Calculated properties

crystal, system, theory, remark, "core-level C 1s binding energy (from the vacuum level of the adsorbate-free surface, calibrated to one measured line) [eV]"
"HfO2(001) (monoclinic, hydroxylated, bridging OH at 7.6 nm⁻²)", "C atom (in C5H5Mg; bonded to H, 2 C and Mg; one of 5 alike) of the adsorbed product of the step O-H* + MgCp2 → O-Mg(C5H5)* + CpH, adsorbed at an areal density of 0.95/nm²", PBEsol ΔSCF on r2SCAN+rVV10 geometries, "its lab check passed, but had no case like this; the product may have lower forms", 288.90
bare β-Si3N4 (0001) surface, "C atom (bonded to 3 H and C; 3.5 Å above the adsorbate-free surface's top heavy atom; one of 3 alike) of intact adsorbed SiH2(NEt2)2, adsorbed at an areal density of 0.67/nm²", HSE06 ΔSCF on r2SCAN+rVV10 geometries, "its lab check passed, but had no case like this; the surface is metastable, as it has a lower form; partly dissociated, with a bond stretched by over 18%; at best metastable, as a reacted form is lower", 290.82